r²SCAN predicts that an O atom (bonded to 1 In and 3 Zn; 3.60 Å from the defect) at an O vacancy (charge +2; the missing O was bonded to 2 In and 2 Zn; nearest metals In at 1.8 Å, Zn at 2.2 Å, Zn at 2.5 Å, In at 2.9 Å and Zn at 3.2 Å) in amorphous In-Zn oxide (In:Zn = 1:5) (remark: such values missed their lab check; a learned potential made the glass) has a ¹⁷O NMR quadrupolar coupling parameter C_Q of 2.11 MHz and an electric-field-gradient (EFG) asymmetry η of 0.12.
HSE06 on r²SCAN geometries gives an O atom (bonded to 1 In and 3 Ga; 2.46 Å from the defect) at an O vacancy (charge 0; the missing O was bonded to 1 In and 2 Ga; nearest metals Ga at 1.5 Å, Ga at 1.6 Å, In at 2.3 Å, In at 3.5 Å and Ga at 3.6 Å) in amorphous In-Ga oxide (In:Ga = 1:1) (remark: such values missed their lab check; a learned potential made the glass; includes a lasting rearrangement of the glass) a ¹⁷O NMR quadrupolar coupling parameter C_Q of 3.13 MHz.
HSE06 on r²SCAN geometries predicts that an O atom (bonded to 2 In and 2 Zn; 2.55 Å from the defect) at an O vacancy holding one H (charge -1; as H on metal; the missing O was bonded to 3 In and 1 Zn; nearest metals Zn at 1.9 Å, In at 2.2 Å, In at 2.6 Å, In at 3.1 Å and Zn at 3.7 Å) in amorphous In-Ga-Zn oxide (In:Ga:Zn = 1:1:2) (remark: such values missed their lab check; a learned potential made the glass; metals trap two of the electrons, and in HSE06 such forms are almost never as stable as charge +1; includes a lasting rearrangement of the glass) has a ¹⁷O NMR quadrupolar coupling parameter C_Q of 1.92 MHz.
r²SCAN predicts that an O atom (bonded to 2 In and 1 Zn at 2.02 to 2.14 Å) in non-crystalline In–Ga–Zn oxide with [In]:[Ga]:[Zn] = 2:1:2 (defect-free quenched configuration #2) (remark: such values missed their lab check; a learned potential made the glass) has a ¹⁷O NMR quadrupolar coupling parameter C_Q of 5.57 MHz and an electric-field-gradient (EFG) asymmetry η of 0.32.
HSE06 on r²SCAN geometries gives an O atom (bonded to 2 In and 2 Zn; 3.85 Å from the defect) at an O vacancy holding one H (charge -1; as H on metal; the missing O was bonded to 1 Ga and 2 Zn; nearest metals Zn at 1.6 Å, Ga at 1.7 Å, Zn at 2.1 Å, Zn at 2.8 Å and Zn at 3.7 Å) in low-density amorphous structure of InGaZnO₄ at 5.24 grams per cubic centimetre (remark: such values missed their lab check; a learned potential made the glass; it may ionize in a larger cell; metals trap two of the electrons, and in HSE06 such forms are almost never as stable as charge +1; the sign means little, as η is near 1) a ¹⁷O NMR quadrupolar coupling parameter C_Q of 1.43 MHz.
LAK on r²SCAN geometries gives an O atom (bonded to 3 In; 3.25 Å from the defect) at interstitial H (charge -1; as H on metal; nearest metals Zn at 1.7 Å, Zn at 1.7 Å, Ga at 2.8 Å, Zn at 3.0 Å and In at 3.1 Å) in non-crystalline In–Ga–Zn oxide with [In]:[Ga]:[Zn] = 5:1:6 (remark: such values missed their lab check; a learned potential made the glass; usually not the lowest form at this charge) a ¹⁷O NMR quadrupolar coupling parameter C_Q of 4.62 MHz.
LAK on r²SCAN geometries gives an O atom (bonded to 1 In, 1 Ga and 2 Zn; 3.93 Å from the defect) at interstitial H (charge +1; as a hydroxyl; nearest metals Zn at 2.4 Å, Ga at 2.5 Å, Zn at 2.7 Å, Zn at 2.7 Å and Zn at 2.7 Å) in amorphous In-Ga-Zn oxide (In:Ga:Zn = 1:1:4) (remark: such values missed their lab check; a learned potential made the glass; includes a lasting rearrangement of the glass) a ¹⁷O NMR quadrupolar coupling parameter C_Q of 3.35 MHz.
HSE06 on r²SCAN geometries gives an O atom (bonded to 2 In and 1 Ga; 3.44 Å from the defect) (the lower in coupling of 2 such) at an O vacancy (charge 0; the missing O was bonded to 1 In and 2 Ga; nearest metals Ga at 2.0 Å, In at 2.0 Å, Ga at 2.7 Å, Ga at 3.2 Å and In at 3.5 Å) in indium gallium oxide (amorphous, 3 In per 1 Ga) (remark: such values missed their lab check; a learned potential made the glass) a ¹⁷O NMR quadrupolar coupling parameter C_Q of 4.21 MHz.